DFT results

Q: What does PBEsol ΔSCF on r2SCAN+rVV10 geometries give for a surface In atom (bonded to 4 O, and to 2 F of the adsorbate; 1.3 Å below the adsorbate-free surface's top heavy atom) beside reacted MoF6 (turned into F6MoO (with O from the slab, on In and Zn)) on amorphous InGaZnO4 with 6.9 OH per nm² (coverage 0.86 per nm²) (remark: its lab check passed, but had no case like this; one small patch, and a learned potential made the glass; the surface is metastable, as it has a lower form; its calibration, in a metal, may not carry over; other products may be lower)?
A: The binding energy E$_{b}$ of the indium 3d5/2 level with respect to the vacuum level of the surface without adsorbates (calibrated to one measured line) is 449.66 eV.